* monoclinic Ba₄Ca₂FeRuSe₁₂ (space group C2/m): DFT-PBEsol magnetic moment 0.20 μB/atom
* trigonal Au₃Ag₉Sn₄ (space group P3m1): r²SCAN+SOC formation energy 0.12 eV/atom
* orthorhombic Mg₂Zn₃Ga₄ (space group Fmmm): DFT-r2SCAN density of states within about 0.4 eV of the Fermi level 0.319 states/eV per atom
* hexagonal Sc₃Cu₃SiGe₂(10-10) surface (space group P-62m), slab thickness = 22.2 Å: DFT-r2SCAN work function 3.14 eV
* BaSr2In3 (space group P4/mmm), (101) surface, 7.7 Å film: PET-OMat-S (machine-learned potential) surface energy 0.53 J/m2
* orthorhombic TaNbGe(001) surface (space group Pnma), slab thickness = 16.9 Å: DFT-r2SCAN mean distance to the nearest neighbour 2.625 Å, distance between the film's outermost nuclei 15.29 Å, shortest distance between two atoms 2.587 Å
* MgAgZn2 (space group I-4m2), (100) surface, 6.1 Å film: HISS (remark: doubtful: it includes the strain energy of another functional's geometry) surface energy 0.91 J/m2
* AgHg2AlS4 (space group I-42m): DFT-HSE06 formation energy -0.57 eV/atom
* La3Ni2Ge2 (space group Immm), (100) surface, 6.4 Å film: DFT-HSE06 density of states within about 0.2 eV of the Fermi level 0.546 states/eV per atom
* rhombohedral Sc₄IrCu₂Zn (space group R-3m), neutral vacancy on the Sc sublattice (8-fold site), supercell of 32 atoms: DFT-PBEsol density of states within about 0.4 eV of the Fermi level 0.708 states/eV per atom
* rhombohedral WPd₄ (space group R-3m): DFT-HSE06 density of states within about 0.4 eV of the Fermi level 0.790 states/eV per atom
* monoclinic Hf₃VS₂Se₆ (space group Cm), neutral vacancy on the Hf sublattice (next to 1 S and 5 Se), supercell size: 36 atoms, reference: pure elements: MACE-MPA-0 (machine-learned potential) (remark: doubtful: it includes the strain energy of another functional's geometry) formation energy 6.73 eV